DFT results

tetragonal (P42/nmc) HfO2 with Pr on 12.5% of the cation sites and compensating vacancies on 3.12% of the O sites, stress-free, one quasi-random Hf28Pr4O62 cell | r2SCAN+rVV10 (remark: the tetragonal cell is distorted, and is tetragonal only on average) | volumetric mass density: 10.020 g/cm³
wz-Al0.75Sc0.25N with a cation-site Ga concentration of 16.7%, (0001) film at -3% biaxial strain, one quasi-random Al28Sc12Ga8N48 cell | r2SCAN+rVV10 | volumetric mass density: 3.965 g/cm³ | effective polar phonon wavenumber perpendicular to c: 637 cm⁻¹ | effective polar phonon frequency along c: 569 cm⁻¹
polar orthorhombic ZrO2 containing Ce on 12.5% of the cation sites in a planar arrangement, adjacent cation planes normal to the b axis being filled in turn, stress-free, Zr28Ce4O64 cell | r2SCAN+rVV10 | volumetric mass density: 6.159 g/cm³ | effective polar phonon frequency: 280 cm⁻¹
charge-compensated Sc-doped tetragonal Hf0.5Zr0.5O2 (P42/nmc) with Sc on 6.25% of cation sites and vacancies on 1.56% of O sites, stress-free, one quasi-random Hf15Zr15Sc2O63 cell | r2SCAN+rVV10 | volumetric mass density: 8.066 g/cm³ | effective polar phonon frequency: 182 cm⁻¹